SOGGA predicts that a neutral vacancy on the Cl sublattice in triclinic NiCa₂Te₄O₁₀Cl₂ (P-1) (38-site supercell) has a M_tot per cell of 2.998 μ_B and a highest spin moment of any atom of 1.470 μ_B.

r2SCAN predicts that a neutral vacancy on the Cd sublattice (site 4 of 4) in rhombohedral ZnCd₄SSe₄ (R3m) (30-site supercell) (remark: doubtful: the moment doesn't fit the electron count, so bands are partly filled on this k-mesh) has a M_tot per cell of 1.045 μ_B and a highest spin moment of any atom of 0.435 μ_B.

PBEsol gives cubic Co₄FeTi (F-43m) (remark: doubtful) a M_tot per cell of 29.12 μ_B and a highest spin moment of any atom of 2.762 μ_B.

r2SCAN gives a W-for-Si substitution in wurtzite-derived beryllium silicon nitride (1 in every 16 substituted) a M_tot per cell of 2 μ_B.